Simulation summary

[MS1] MgZn3Se3Te (P3m1, No. 156): electron effective mass = 0.14 m_0
[GGA-PBEsol] cuprite (Cu2O), at 4 GPa: computed E_gap = 0.6 eV; vs observed: Cu2O (cuprite, Pn-3m) at ambient pressure: band gap 2.17 eV
[MACE-MPA-0 (machine-learned potential)] Ta4Cr3 (I4/mmm, No. 139) (remark: without LO-TO splitting): highest Γ-point phonon frequency = 262 cm^-1
[r2SCAN meta-GGA] K2Te (P4/nmm): computed E_g^dir = 2.354 eV
[r2SCAN meta-GGA] Ga5PAsSb3 (R3m, No. 160), -1.6% biaxial strain in the (10-10) plane (remark: without LO-TO splitting): highest Γ-point phonon frequency = 357 cm^-1
[vdW-DF3-opt1] La6SnSiC2 (Fm-3m, No. 225): volume per atom = 27 Å^3/atom
[GGA-PBEsol] MoAl (Fd-3m, No. 227): density of electronic states g(E) within roughly 0.2 eV on either side of the Fermi level = 0.279 states/eV per atom, isotropically averaged Drude plasma energy = 3.572 eV, direction-averaged ρλ = 21.20 10⁻¹⁶ Ω m²
[GGA-PBEsol] Cs2ZrBr5I (I4mm, No. 107): Debye temperature derived from elastic moduli = 115.0 K